Simulation summary

crystal	symmetry	system	functional	remark	isotropic ¹⁷⁷Hf hyperfine coupling a [MHz]	axial ¹⁷⁷Hf hyperfine coupling b (A∥ = a + 2b) [MHz]
monoclinic HfO2	-	B_i, charge 0, spin 1/2, about C1 symmetry, nucleus: Hf with 7 O at 2.04 to 2.23 Å, 2.97 Å from the atom with the most spin	r2SCAN on HSE06 geometries	hardly checked against measurements for such a metal; this charge is never the stable one; the orbital term is left out, and may be large; the isotropic part lacks core polarization	24.6	1.19
monoclinic HfZrO4	Pc, monoclinic	V_O–V_Zr pair, polar orthorhombic phase, Hf and Zr in alternate (001) planes, charge -1, spin 1/2, on the O site with 1 Hf and 2 Zr at a mean 2.11 Å, about C1 symmetry, nucleus: Hf with 7 O at 2.09 to 2.23 Å, 2.09 Å from the atom with the most spin	DD-PBE0 on HSE06 geometries	this charge is never the stable one; the isotropic part lacks core polarization	-16.4	-0.83
tetragonal HfSiO4	I4_1/amd, tetragonal	V_Si, charge -2, spin 1, about C2 symmetry, nucleus: Hf with 8 O at 1.98 to 2.42 Å, 2.13 Å from the atom with the most spin, mean of 2 alike	PBEsol on HSE06 geometries	this charge is never the stable one; the isotropic part lacks core polarization	-0.33	0.74